According to r2SCAN-D4//ωB97X-D3(BJ), the reactant complex of the gas-phase insertion Pt(MeCp)(CH3)3 + GeH2 → Pt(GeH2CH3)(MeCp)(CH3)2 (singlet) (remark: not checked against measurements) has an enthalpy at 298 K with respect to the infinitely separated reactants of -140.1 kJ mol⁻¹. At the r2SCAN+rVV10 level, a Si-for-S substitution in galena (lead sulphide) [#225] shows a number of unpaired electrons in the -1 charge state of 1 and a number of unpaired electrons in the -2 charge state of 0.0. According to r2SCAN, a complex of a missing Zn atom and a Sc-for-Zn substitution in ZnO (zinc monoxide) (in the lowest form on its migration path) (remark: a rival form or path lies close; not checked against measurements) has a lowest principal value of the force dipole tensor at defect charge q = -1, Fermi level at the top of the valence band (positive when it dilates the crystal) of -5.7 eV, a P2 (principal elastic dipole components ordered P1 ≤ P2 ≤ P3, positive = expansive), q = -1, EF = E_VBM of 2.6 eV and a highest principal component of the elastic dipole tensor, P_max (charge state -1, Fermi level at the valence band maximum, positive for expansion of the host) of 3.3 eV. According to PBEsol, Co (cobalt metal) [#194] (in shear on (11-22) along [-1-123], other stresses relaxed) has a true shear stress τ at γ = 1.4% of 1.96 GPa, a true shear stress τ at γ = 3.5% of 4.82 GPa, a true shear stress τ at γ = 7% of 8.94 GPa, a true shear stress τ at γ = 10.5% of 11.8 GPa, a true shear stress τ at γ = 12.2% of 12.5 GPa and a true shear stress τ at γ = 14% of 12.7 GPa. At the r2SCAN+rVV10 level, a zero-bias MIM junction of FE Hf0.5Zr0.5O2(111) (Pca2_1) with Ru(0001) on both sides (6 cation planes thick, ordered alloy, hcp Ru strained to fit the film, abrupt single-domain model, polarization counted from cubic fluorite, with Nb in place of the metal of the electrode's first plane at its top interface, polarized toward the top interface, at the interface that the polarization points toward) (remark: not checked against measurements; the film became distorted at an interface) shows a Hf(film)–Nb(electrode) contacts per unit interface area of 17.7 per nm², a length of the shortest contact between hafnium in the film and niobium in the electrode of 3.00 Å and an average Hf–Nb contact length (Hf in the film, Nb in the electrode) of 3.35 Å. At the r2SCAN+rVV10//rev-vdW-DF2 level, the reaction Al(N(CH3)2)2(acac)* → Al(N(CH3)2)2* + acac* on Al-terminated NiAl(100) (acac: acetylacetonate) (remark: this method puts whole depositions too far uphill) shows a reaction energy E_rxn, non-interacting separate adsorbates of -0.02 eV. According to r2SCAN+rVV10, the reaction O-H* + Hf(NEtMe)4 → O-Hf(NEtMe)3* + HNEtMe (first ligand exchange) on monoclinic HfO2(-111) bearing 2.3 terminal OH, 2.3 bridging OH and 2.3 H2O per nm² (hydroxylated) (1.31 nm² cell) (remark: not checked against measurements; includes a rearrangement of the surface; other bonds change too) has an adsorption energy E_ads of the reactant (negative = exothermic) of -1.56 eV. At the r2SCAN ΔSCF on r2SCAN+rVV10 geometries level, an O atom (in C12H10Co2O6; bonded to C, and to Al of the surface; O-C 1.19 Å, O-surface Al 2.02 Å) of reacted dicobalt hexacarbonyl tert-butylacetylene (rearranged) on clean AlN(10-10) surface (coverage 0.59 per nm²) (remark: its lab check passed, but had no case like this; other products may be lower; less sure, as electrons probably drifted into a level that the hole pulls down) shows a BE(O 1s) relative to E_vac of the surface prior to adsorption (single-line experimental calibration) of 538.73 eV. According to r2SCAN, an ordered alloy formed by replacing 1 out of every 16 W atoms with Be in W (wolfram) [#229] (neutral W15Be cell of symmetry Pm-3m, in tension along [100], other stresses relaxed) has a strain energy at 15% tensile strain of 261.7 meV per atom and a strain energy at 17.5% tensile strain of 317.7 meV per atom. At the r2SCAN level, an O atom (neighbours Ga at 1.88 Å (which has 4 O), Ga at 1.92 Å (3 O), Ga at 2.04 Å (5 O); 3.17 Å from the defect) at an O vacancy holding one H (charge 0; as H on metal; the missing O was bonded to 1 Ga and 2 Zn; nearest metals Zn at 1.6 Å, Ga at 1.9 Å, Zn at 1.9 Å, Ga at 3.3 Å and Ga at 3.4 Å) in amorphous ternary oxide containing gallium and zinc in a mole ratio of 1 to 1 (remark: a learned potential made the glass; this form is never the stable one in HSE06) shows a s contribution to the local spin moment in the PAW sphere of 0.005 electrons and a p-orbital spin population in the atom's PAW sphere of 0.049 electrons. According to HSE06 ΔSCF on r2SCAN+rVV10 geometries, an O atom (in a molecule with no bond to the surface; bonded to C; one of 3 alike) of intact adsorbed tricarbonyl(2,3-dimethylbutadiene)ruthenium on hydroxylated α-Al2O3(0001), with 15.3 bridging OH per nm² (coverage 0.73 per nm²) (remark: its lab check passed, but had no case like this) has a BE(O 1s) relative to E_vac of the surface prior to adsorption (single-line experimental calibration) of 538.07 eV and an O 1s BE shift from the substrate signal of 3.92 eV. According to r2SCAN+rVV10, the etch step F2(g) → F (on a further Ge) + F (on a further Ge), with the surface's Ge-H parted, and Ge-H and H-F formed (the first reaction of F2 near the Ge-Ge back bond of (*Ge)GeF3; once the site has reacted with 2 HF) on H-terminated Ge(111) (one H per surface Ge atom) (1.25 nm² cell) has a ZPE correction to E_ads (before reaction) of 0.01 eV and a ZPE correction to the reaction energy (separated reactants → product) of 0.08 eV. According to LDA, a bilayer of SnSSe (Se-Sn-S from the bottom) on ZrSe2 midway between AbC AbC and AbC BcA stacking (sites lettered from the bottom, anions in capitals, strained to a common lattice) (remark: not checked against measurements; rough, as the gap is nearly or fully closed) has an energy difference ΔE from the AbC AbC configuration of 29.99 meV per unit cell, an interlayer gap Δz between the interfacial atomic planes of 2.977 Å and a potential step (top vacuum minus bottom vacuum) of -281.5 mV. According to binary-encounter-Bethe (BEB) theory on G0W0 levels//ωB97X-D3(BJ), gaseous Mo(NtBu)(OH) (name: (tert-butylimido)(hydroxo)molybdenum) (remark: not checked against measurements) has a total electron impact ionisation cross-section at 8 eV of 0.0432 Å², a total electron impact ionisation cross-section at 10 eV of 0.630 Å², a total electron impact ionisation cross-section at 12 eV of 1.66 Å², a total electron impact ionisation cross-section at 15 eV of 4.23 Å², a total electron impact ionisation cross-section at 20 eV of 9.14 Å² and a total electron impact ionisation cross-section at 30 eV of 15.8 Å². According to DD-r2SCAN + one-dimensional multiphonon theory with HSE06 coupling, Se on O's site in monoclinic ZrO2 [P21/c] (on the O site with 3 Zr neighbours at a mean 2.09 Å, net spin 0 μB at charge +4 and 1 μB at charge +3, in a metastable form at charge +4) (remark: it has rearranged away from the named sites; one charge is never the lowest (negative U); other routes probably dominate; depends on where the coupling is taken; such values missed their lab check badly, and real capture can be far faster) has an electron capture cross section by direct multiphonon emission at 300 K for the defect in charge state +4 of 1.7e-22 cm². At the r2SCAN on PBEsol geometries level, randomly placed C atoms on Si sites in ZrSi2 [Cmcm] (5.9 per 100 lattice sites, or 9% of the Si sites) shows a rough proportion of the projected density of states (PDOS) at the Fermi energy due to zirconium of 65 %, a rough proportion of the projected density of states (PDOS) at the Fermi energy due to silicon of 29 % and a rough proportion of the projected density of states (PDOS) at the Fermi energy due to carbon of 6 %. According to CCSD(T)//ωB97X-D3(BJ), the gas-phase dissociative ionization e⁻ + Ru(MeCp)H → Ru(MeCp)⁺ + H + 2 e⁻ (remark: not checked against measurements; some of this molecule's thresholds have a large triples correction) has a reaction threshold energy from thermochemistry at 0 K of 8.82 eV. According to r2SCAN+rVV10, the reaction P-O + CH3OH → P-OCH3 + H-O of one molecule with one P-O bond in BPSG oxide with atomic ratios B/Si = 3/14 and P/Si = 2/14 (simulation cell Si28B6P4O75) (at one 1.58 Å bond picked for a low transition state, with the attacked P bonded to 4 O, and the leaving O to 1 P and 1 Si at an angle of 137° to the bond, at the transition state) (remark: the glass is a bond-switching model; other bonds change too; the highest of 2 saddles; the H passes by way of another atom; a higher saddle may lie on the way) has a distance between the attacked P and the leaving O of 2.26 Å, a distance between the attacked P and the O of the molecule of 1.59 Å, a distance between the attacking molecule's oxygen and the transferring hydrogen of 3.25 Å and an O···H distance (leaving atom to transferred atom) of 1.74 Å. At the ωB97M-V/C-PCM//B3LYP-D4 with no outer waters and a literature proton hydration energy level, the acid ionization of [Sr(C3H2O4)(H2O)7] to [Sr(C3H2O4)(OH)(H2O)5]⁻ and H⁺ with loss of H2O in aqueous solution (ligand, in any protonation state: malonate) (remark: the same calculation in ωB97M-V/SMD missed its lab check) shows an acid dissociation constant (pKa) at 25 °C of 17.4. According to optB86b-vdW on r2SCAN geometries, Bi diffusion by exchange with a vacancy in TaB2 (tantalum diboride) [#191] (on Ta's site, paired with a vacancy of Ta) (remark: not checked against measurements) has a vacancy–solute binding energy, positive for attraction of 0.34 eV. At the r2SCAN on r2SCAN+rVV10 geometries level, a C atom (in C3H7O; bonded to 3 H and C; C-C 1.53 Å) of reacted iPrOH (split into C3H7O (on Ga) and H (on N)) on clean GaN(10-10) surface (coverage 1.01 per nm²) (remark: other products may be lower) shows a Bader charge on C in the ground state of -0.03 e, a Bader charge of C with the core hole (hole charge included) of -1.11 e and a Bader electrons gained by the adsorbate upon core-hole creation (overestimates the charge transfer) of 0.15. At the ωB97X-D3(BJ) level, the transition state for gas-phase oxidative addition of SiH2Cl2 to IrH(CO)3 to give IrH(SiH2Cl)Cl(CO)3 (singlet path) shows an interatomic distance R(Si-Cl) of the cleaving bond of 2.19 Å, a Mayer bond index of the breaking Si···Cl bond of 0.88, a length of the developing iridium–silicon bond of 2.71 Å, a MBO of the forming Ir–Si bond of 0.35, a length of the developing iridium–chlorine bond of 2.49 Å and a MBO of the forming Ir–Cl bond of 0.33. According to binary-encounter-Bethe (BEB) theory on G0W0 levels//ωB97X-D3(BJ), gaseous Ir(C5Me5)(cod) (name: (1,5-cyclooctadiene)(pentamethylcyclopentadienyl)iridium) (remark: not checked against measurements) has a maximum of the total ionization cross section σ_ion(E) for electron collisions of 58.9 Å² and an electron energy at the ionization cross section maximum of 69 eV. At the DD-PBE0 on HSE06 geometries level, a complex of a missing O atom and an Al-for-Y substitution in cubic yttrium(III) oxide (charge +1, spin 1/2, on the Y site with 6 O at a mean 2.28 Å, about C1 symmetry, nucleus: Y with 5 O at 2.20 to 2.34 Å, 4.1 Å from the atom with the most spin) shows a Voronoi atomic spin population ρ of 0.217 electrons. At the PBEsol on HSE06 geometries level, a complex of a S-for-O substitution and a N-for-O substitution in low quartz (silicon(IV) oxide) (charge 0, spin 1/2, about C1 symmetry, nucleus: Si with 3 O at 1.61 to 1.62 Å and 1 N at 1.69 Å, 1.69 Å from the atom with the most spin) (remark: the isotropic part lacks core polarization) shows a ²⁹Si a_iso of 28.1 MHz and a ²⁹Si anisotropic hyperfine parameter b (with A∥ = a + 2b) of -0.89 MHz. According to r2SCAN+rVV10, the etch step (*N)2(*NH)SiCl + HF(g) + HF(g) → (*N)2SiClF + *NH2 + HF(g) (HF breaking the Si-N back bond (to *NH), with a second HF as the proton's relay) on β-Si3N4(0001) with 6.0 Cl and 6.0 NH per nm² (1.50 nm² cell) (remark: the path runs on past a lower adduct) has a zero-point energy correction to the reaction energy from separated reactants to separated products of 0.14 eV. At the PBE0-D3(BJ)/SMD//B3LYP-D4 with no outer waters level, the aqueous conversion of [La(HO2)2(OH)(H2O)3] (roughly dodecahedral, singlet, ligand bound by 2 O and 2 OH, protonated at coordinated O ×2) to [La(HO2)2(OH)(H2O)4] (dodecahedral, singlet, ligand bound by 2 O and 1 OH, protonated at O and coordinated O) (balanced by liquid water; ligand, in any protonation state: peroxide) (remark: not checked against measurements) shows a change in standard Gibbs free energy at 25 °C of 20.5 kJ mol⁻¹. At the r2SCAN+rVV10//rev-vdW-DF2 level, the reaction AlH3(N(CH3)3)* → AlH3* + N(CH3)3* on Al/Rh-terminated RhAl(110) precovered with 3.0 CH2CHCH2 per nm² (1.01 nm² cell) (remark: the same calculation in rev-vdW-DF2 missed its lab check on clean surfaces' barriers; only an estimate, as no saddle converged) shows an activation energy from the adsorbed reactant of 0.82 eV, a saddle-point energy with respect to the gaseous reactant of -1.94 eV and a change in transition-state energy from the clean surface, with both energies relative to the gas of 0.70 eV. According to HSE06 on r2SCAN geometries, an O atom (bonded to 4 Zn; 2.71 Å from the defect) at interstitial H (charge -1; as H on metal; nearest metals Zn at 1.6 Å, Zn at 1.8 Å, Zn at 3.1 Å, Zn at 3.2 Å and Ga at 3.3 Å) in amorphous Ga-Zn oxide (Ga:Zn = 1:5) (remark: such values missed their lab check; a learned potential made the glass; usually not the lowest form at this charge) has a ¹⁷O NMR quadrupolar coupling parameter C_Q of -2.04 MHz. At the rev-vdW-DF2 level, IrF on IrSi(011) (axes b < a < c), Si termination, precovered with 10.2 F per nm² (1.57 nm² cell) (remark: this method missed its lab check on clean surfaces; the surface itself rearranges; the layer rearranges into a lower form than its reference; the search may have missed a lower arrangement of the layer; may include a further rebuilding of the surface) shows a formation energy (reference species: Ir(s), HF(g), H2(g)) of 2.47 eV and a shift in adsorption energy vs. the clean surface (positive if weaker) of 1.83 eV. According to DD-RSH-CAM, a Pb-for-La substitution in cubic lanthanum(III) oxide (on the 8a site with 6 O neighbours at a mean 2.45 Å) (remark: spin-orbit coupling matters here, and is left out; r2SCAN misplaces the host's 4f levels; the host's gap may be too wide; this method missed its lab check) has a (+/-) thermodynamic transition level above the valence band edge of 3.00 eV and a (+/-) thermodynamic transition level below the conduction band edge of 3.21 eV. At the r2SCAN-D4/SMD//B3LYP-D4 level, the aqueous cleavage of the Sn-O bond of Sn(OH)-OSnOH (a cluster model of SnO) by water (3 further explicit waters, in pure water, hydrolysis) (remark: this method missed its lab check; includes the metal's uptake of water; the metal may hold too few waters; forms with a further bridge, which can be much lower, were left out) shows a relative Gibbs energy of the pre-reactive complex (25 °C, separated reactants as zero) of -88.1 kJ mol⁻¹ and a Gibbs free energy change from the separated reactants to the product complex at 25 °C of -74.8 kJ mol⁻¹.